Calculated properties

formula & space group & method & result \\
\hline
ordered In$_{0.5}$Ga$_{0.5}$Ni & P4/mmm, No. 123 & vdW-DF2 & single-crystal elastic constant C13 67.80 GPa; single-crystal elastic constant C33 116.4 GPa; single-crystal elastic constant C44 21.12 GPa; direction-averaged Drude plasma frequency 5.960 eV; Drude ħω_p (ab-plane component) 6.218 eV; ħω_p,c 5.407 eV \\
BiHf$_2$Ir$_2$Sb & P-4m2, No. 115 & LDA & single-crystal elastic constant C13 125.7 GPa; single-crystal elastic constant C33 259.6 GPa; single-crystal elastic constant C44 71.17 GPa; Voigt-Reuss-Hill Poisson ratio ν$_{VRH}$ 0.320; polycrystalline longitudinal sound velocity 4.291 km s⁻¹; polycrystalline transverse sound velocity 2.209 km s⁻¹ \\
ordered Hg$_{0.125}$Cd$_{0.125}$Zn$_{0.75}$Se & P-42m, No. 111 & PBEsol & single-crystal elastic constant C13 51.39 GPa; single-crystal elastic constant C33 81.04 GPa; single-crystal elastic constant C44 33.14 GPa; Voigt-Reuss-Hill Poisson ratio ν$_{VRH}$ 0.327; polycrystalline longitudinal sound velocity 3.998 km s⁻¹; polycrystalline transverse sound velocity 2.028 km s⁻¹ \\
RhTa & P4/mmm, No. 123 & PBEsol & single-crystal elastic constant C13 194.2 GPa; single-crystal elastic constant C33 428.8 GPa; single-crystal elastic constant C44 123.5 GPa; Voigt-Reuss-Hill Poisson ratio ν$_{VRH}$ 0.338; polycrystalline longitudinal sound velocity 5.041 km s⁻¹; polycrystalline transverse sound velocity 2.494 km s⁻¹ \\
HfN$_2$Zn & I4$_1$/amd, No. 141 & PBEsol & single-crystal elastic constant C13 148.0 GPa; single-crystal elastic constant C33 169.4 GPa; single-crystal elastic constant C44 116.1 GPa; Voigt-Reuss-Hill Poisson ratio ν$_{VRH}$ 0.281; polycrystalline longitudinal sound velocity 5.680 km s⁻¹; polycrystalline transverse sound velocity 3.133 km s⁻¹ \\
ordered ZrPtGe$_{0.5}$Si$_{0.5}$ & R3m, No. 160 & PBEsol & single-crystal elastic constant C13 110.7 GPa; single-crystal elastic constant C33 269.0 GPa; single-crystal elastic constant C44 60.51 GPa; Voigt-Reuss-Hill Poisson ratio ν$_{VRH}$ 0.321; polycrystalline longitudinal sound velocity 5.057 km s⁻¹; polycrystalline transverse sound velocity 2.595 km s⁻¹ \\
AsBeK & P-6m2, No. 187 & PBEsol & single-crystal elastic constant C13 7.10 GPa; single-crystal elastic constant C33 66.86 GPa; single-crystal elastic constant C44 18.17 GPa; Voigt-Reuss-Hill Poisson ratio ν$_{VRH}$ 0.200; polycrystalline longitudinal sound velocity 5.244 km s⁻¹; polycrystalline transverse sound velocity 3.211 km s⁻¹ \\
Be5S4Te & I-4m2 & LDA & single-crystal elastic constant C13 61.75 GPa; single-crystal elastic constant C33 147.1 GPa; single-crystal elastic constant C44 75.73 GPa; Voigt-Reuss-Hill Poisson ratio ν$_{VRH}$ 0.225; polycrystalline longitudinal sound velocity 7.279 km s⁻¹; polycrystalline transverse sound velocity 4.336 km s⁻¹ \\
AgLaNiZn & R3m, No. 160 & PBEsol & single-crystal elastic constant C13 60.42 GPa; single-crystal elastic constant C33 101.7 GPa; single-crystal elastic constant C44 25.66 GPa; direction-averaged Drude plasma frequency 4.463 eV; Drude ħω_p (ab-plane component) 5.007 eV; ħω_p,c 3.102 eV \\
CaCu$_2$S$_4$Si & I-42m, No. 121 & LDA & single-crystal elastic constant C13 69.40 GPa; single-crystal elastic constant C33 66.78 GPa; single-crystal elastic constant C44 22.36 GPa; Voigt-Reuss-Hill Poisson ratio ν$_{VRH}$ 0.401; polycrystalline longitudinal sound velocity 5.193 km s⁻¹; polycrystalline transverse sound velocity 2.114 km s⁻¹ \\
As$_2$CaNiV & I-4m2, No. 119 & PBEsol & single-crystal elastic constant C13 59.23 GPa; single-crystal elastic constant C33 69.83 GPa; single-crystal elastic constant C44 24.45 GPa; largest local spin magnetic moment μ$_{spin}$ 0.968 Bohr magnetons; Voigt-Reuss-Hill Poisson ratio ν$_{VRH}$ 0.326; polycrystalline longitudinal sound velocity 4.449 km s⁻¹ \\
Cd$_4$Mg$_2$S$_3$Se$_3$ & P3m1, No. 156 & PBEsol & single-crystal elastic constant C13 39.89 GPa; single-crystal elastic constant C33 83.27 GPa; single-crystal elastic constant C44 13.84 GPa; Voigt-Reuss-Hill Poisson ratio ν$_{VRH}$ 0.367; polycrystalline longitudinal sound velocity 4.107 km s⁻¹; polycrystalline transverse sound velocity 1.880 km s⁻¹ \\
CsI$_6$LaTl$_2$ & R3, No. 146 & PBEsol & single-crystal elastic constant C13 7.87 GPa; single-crystal elastic constant C33 10.56 GPa; single-crystal elastic constant C44 3.58 GPa; Voigt-Reuss-Hill Poisson ratio ν$_{VRH}$ 0.405; polycrystalline longitudinal sound velocity 1.605 km s⁻¹; polycrystalline transverse sound velocity 0.642 km s⁻¹ \\
Ga$_2$MgTe$_4$ & I-4, No. 82 & PBEsol & single-crystal elastic constant C13 25.17 GPa; single-crystal elastic constant C33 44.78 GPa; single-crystal elastic constant C44 23.65 GPa; Voigt-Reuss-Hill Poisson ratio ν$_{VRH}$ 0.271; polycrystalline longitudinal sound velocity 3.121 km s⁻¹; polycrystalline transverse sound velocity 1.750 km s⁻¹ \\
RhSrZn & P-6m2, No. 187 & PBEsol & single-crystal elastic constant C13 39.24 GPa; single-crystal elastic constant C33 66.84 GPa; single-crystal elastic constant C44 26.93 GPa; direction-averaged Drude plasma frequency 4.485 eV; Drude ħω_p (ab-plane component) 5.095 eV; ħω_p,c 2.902 eV \\
MoTi$_2$Zn & P4/mmm, No. 123 & PBEsol & single-crystal elastic constant C13 99.07 GPa; single-crystal elastic constant C33 197.5 GPa; single-crystal elastic constant C44 28.74 GPa; direction-averaged Drude plasma frequency 4.632 eV; Drude ħω_p (ab-plane component) 4.833 eV; mean ρ$_0$ × λ over crystal directions 8.929 10⁻¹⁶ Ω m² \\
Ba$_2$MoNZn & P4/mmm, No. 123 & PBEsol & single-crystal elastic constant C13 20.54 GPa; single-crystal elastic constant C33 255.9 GPa; single-crystal elastic constant C44 19.18 GPa; Voigt-Reuss-Hill Poisson ratio ν$_{VRH}$ 0.279; polycrystalline longitudinal sound velocity 3.870 km s⁻¹; polycrystalline transverse sound velocity 2.142 km s⁻¹ \\
Al$_4$CoPtRh$_2$ & R-3m, No. 166 & HSE06 & single-crystal elastic constant C13 113.3 GPa; single-crystal elastic constant C33 346.4 GPa; single-crystal elastic constant C44 92.93 GPa; largest local spin magnetic moment μ$_{spin}$ 1.670 Bohr magnetons; Voigt-Reuss-Hill Poisson ratio ν$_{VRH}$ 0.275; polycrystalline longitudinal sound velocity 6.061 km s⁻¹ \\
ordered BaGe$_{0.5}$Si$_{0.5}$N$_2$ & I-4, No. 82 & PBEsol & single-crystal elastic constant C13 100.7 GPa; single-crystal elastic constant C33 131.1 GPa; single-crystal elastic constant C44 62.21 GPa; Voigt-Reuss-Hill Poisson ratio ν$_{VRH}$ 0.322; polycrystalline longitudinal sound velocity 5.691 km s⁻¹; polycrystalline transverse sound velocity 2.919 km s⁻¹ \\
W2V2SSe7 & P3m1 & rVV10 & single-crystal elastic constant C13 13.55 GPa; single-crystal elastic constant C33 52.77 GPa; single-crystal elastic constant C44 11.09 GPa; largest local spin magnetic moment μ$_{spin}$ 0.926 Bohr magnetons; Voigt-Reuss-Hill Poisson ratio ν$_{VRH}$ 0.256 \\
SrPd2Ga & R-3m & PBEsol & single-crystal elastic constant C13 33.17 GPa; single-crystal elastic constant C33 78.11 GPa; single-crystal elastic constant C44 17.15 GPa; direction-averaged Drude plasma frequency 5.889 eV; Drude ħω_p (ab-plane component) 6.843 eV; ħω_p,c 3.222 eV \\
Zn2ZrTiO6 & R3 & PBEsol & single-crystal elastic constant C13 132.7 GPa; single-crystal elastic constant C33 263.1 GPa; single-crystal elastic constant C44 69.88 GPa; Voigt-Reuss-Hill Poisson ratio ν$_{VRH}$ 0.333; polycrystalline longitudinal sound velocity 7.200 km s⁻¹; polycrystalline transverse sound velocity 3.602 km s⁻¹ \\
Cu$_2$IrTi & P4/mmm, No. 123 & PBEsol & single-crystal elastic constant C13 169.9 GPa; single-crystal elastic constant C33 257.5 GPa; single-crystal elastic constant C44 116.4 GPa; direction-averaged Drude plasma frequency 3.974 eV; Drude ħω_p (ab-plane component) 4.436 eV; ħω_p,c 2.830 eV \\
BaGaPdSr & R3m, No. 160 & PBEsol & single-crystal elastic constant C13 10.31 GPa; single-crystal elastic constant C33 20.65 GPa; single-crystal elastic constant C44 3.82 GPa; Voigt-Reuss-Hill Poisson ratio ν$_{VRH}$ 0.405; polycrystalline longitudinal sound velocity 2.306 km s⁻¹; polycrystalline transverse sound velocity 0.923 km s⁻¹ \\